[RPA@PBEsol//r²SCAN+rVV10] SiMe3(NMe2) adsorbed on fluorinated monoclinic HfO2(001), with 7.6 bridging F per nm², coverage 0.95 per nm², intact (remark: not checked against measurements; one of several forms of this termination; the surface is metastable, as it has a lower form): ΔE_ads (negative means binding) = -1.14 eV
[RPBE//rev-vdW-DF2] CH₂NCCH_ads on ruthenium (101̄1) (remark: the same calculation in rev-vdW-DF2 missed its lab check): binding energy to the surface (negative if bound) = -3.24 eV, reaction energy to form it from the gases CH₄, NH₃ and H₂ = 4.23 eV
[HSE06-D3//r²SCAN+rVV10] imidazole adsorbed on dried amorphous SiO2, with strained, exposed Si and 1.4 free OH per nm², coverage 0.69 per nm², intact (remark: the same calculation in r2SCAN+rVV10 missed its lab check; one small patch, and a learned potential made the glass; the surface is metastable, as it has a lower form): ΔE_ads (negative means binding) = -1.96 eV
[ωB97M-V//r²SCAN+rVV10] W(CO)6 adsorbed on Si(111), with one H on each top Si atom, coverage 0.87 per nm², intact (remark: not checked against measurements): ΔE_ads (negative means binding) = -0.35 eV
[r²SCAN+rVV10] adsorbed F₂ on a fluorinated α-Al₂O₃ (0001) surface carrying 15.3 bridging F atoms per nm², 0.73 intact molecules per nm² (remark: not checked against measurements): ΔE_ads (negative means binding) = -0.12 eV
[r²SCAN+rVV10] EtOH adsorbed on bare MgO(100), 0.71 intact molecules per nm²: ΔE_ads (negative means binding) = -0.79 eV
[RPBE-D3//r²SCAN+rVV10] imidazole adsorbed on β-Si3N4(0001) with 6.0 NH2 and 6.0 NH per nm², 0.67 intact molecules per nm² (remark: not checked against measurements): ΔE_ads (negative means binding) = -0.61 eV
[ωB97M-V//r²SCAN+rVV10] In(NMe2)3 adsorbed on bare bixbyite In2O3(111), 0.56 intact molecules per nm² (remark: not checked against measurements; counts from the monomer, though the vapour can be largely dimers): ΔE_ads (negative means binding) = -4.11 eV